Calculated properties

Calculations on neutral interstitial H (H_{i}) in BaCoTaO5 (barium cobalt tantalum oxide) [C2/c] (32-atom cell) with PBEsol yield a density of electronic states g(E) within roughly 0.4 eV on either side of the Fermi level of 0.311 states/eV per atom, a spin polarisation near the Fermi level of -98.55 %, a net spin magnetization integrated over the cell of 15 μB and a highest spin magnetic moment among all atomic sites of 2.656 μB.
Calculations on Fe substituting for Ru (FeRu) in B2 TiRu (1 in 16) with r2SCAN yield a density of electronic states g(E) within roughly 0.4 eV on either side of the Fermi level of 0.256 states/eV per atom.
With LDA, we obtain for Al substituting for In in U2Ni2In [P4/mbm] (1 in 6) (remark: doubtful: the average over energy may be far from the value at the Fermi level itself, and can even change the other way) a spin polarisation near the Fermi level of 47.30 %.
With r²SCAN+D3(BJ), we obtain for the (110) surface of BaSr3S4 [P4/mmm] (6.1 Å film) a surface energy of 0.51 J/m².
With r²SCAN+SOC, we obtain for the Ca-Pd-Au compound Ca3Pd2Au [Cmmm] a density of electronic states g(E) within roughly 0.4 eV on either side of the Fermi level of 0.344 states/eV per atom.
With PBEsol, we obtain for a neutral missing Y atom (VY) in Y2HfPt3Si4 (yttrium hafnium platinum silicide) [P-4m2] (30-atom cell) a density of electronic states g(E) within roughly 0.4 eV on either side of the Fermi level of 0.409 states/eV per atom.
Calculations on the (100) surface of Ti2Pd2In [P4/mbm] (14.7 Å film) with LDA (remark: doubtful: it includes the strain energy of another functional's geometry) yield a surface energy of 2.18 J/m².
Calculations on Ga substituting for Zn (GaZn) (site 2 of 2) in MnZn3Te4 (manganese zinc telluride) [P-42m] (1 in 12) with r2SCAN (remark: doubtful: the moment doesn't fit the electron count, so bands are partly filled on this k-mesh) yield a net spin magnetization integrated over the cell of 0.778 μB and a highest spin magnetic moment among all atomic sites of 4.484 μB.